Calculated properties

According to DFT-r2SCAN, NbRh [Pmma] (+1% uniaxial strain along [010]) has a longest distance from Nb to its first shell of neighbours of 2.999 Å and a mean transverse strain of -0.295 %. According to DFT-r2SCAN, Cr7CdO12 [Im-3] has a largest spin moment on one atom of 3.030 μB. According to PBE+U, Na₃IrNi₂O₆ [C2/m] has a formation energy of -1.52 eV per atom. At the PET-OMat-S (machine-learned potential) level, Bi2O2Se [I4/mmm] (-1.5% uniaxial strain along [001]) shows a lowest optical phonon at the zone centre (negative if imaginary) of 33.93 cm⁻¹.